DFT results

| crystal | symmetry | system | theory | result |
|---|---|---|---|---|
| Ta14WMo | P4/mmm | neutral O interstitial, 32-atom cell | hybrid DFT (HSE06) | density of electronic states g(E) within roughly 0.4 eV on either side of the Fermi level 0.876 states/eV per atom |
| Rh5NiS8 | I-4m2 | - | DFT (r2SCAN) | density of electronic states g(E) within roughly 0.4 eV on either side of the Fermi level 0.546 states/eV per atom |
| SrMg5 | P6/mmm | Pb atom occupying a Mg lattice site (PbMg) (6-fold site), with 3.33% lead | DFT (PBEsol) | density of electronic states g(E) within roughly 0.4 eV on either side of the Fermi level 0.544 states/eV per atom |
| TiWN | I41md | P atom occupying a N lattice site (PN), sublattice concentration 1/10 | hybrid DFT (HSE06) | density of electronic states g(E) within roughly 0.4 eV on either side of the Fermi level 0.391 states/eV per atom |
| Ba3FeSn2O9 | P-3m1 | Y atom occupying a Ba lattice site (YBa) (site 2 of 2), sublattice concentration 1/9 | DFT (r2SCAN) | density of electronic states g(E) within roughly 0.4 eV on either side of the Fermi level 0.056 states/eV per atom; spin polarization ratio near the Fermi energy 96.16 %; net spin magnetization integrated over the cell 13 μB; highest spin magnetic moment among all atomic sites 3.900 μB |
| FeRh2S4 | I41/amd | Br substituting for S, 1 in 16 | AM05 | density of electronic states g(E) within roughly 0.4 eV on either side of the Fermi level 0.569 states/eV per atom; highest spin magnetic moment among all atomic sites 1.402 μB |
| SnSi6C4Ge3 | Cm | - | DFT (PBEsol) | density of electronic states g(E) within roughly 0.4 eV on either side of the Fermi level 0.173 states/eV per atom |
| 6R-TaSe2 | - | Pb atom occupying a Ta lattice site (PbTa) (site 2 of 2), sublattice concentration 1/8 | r2SCAN+rVV10 | density of electronic states g(E) within roughly 0.4 eV on either side of the Fermi level 0.472 states/eV per atom |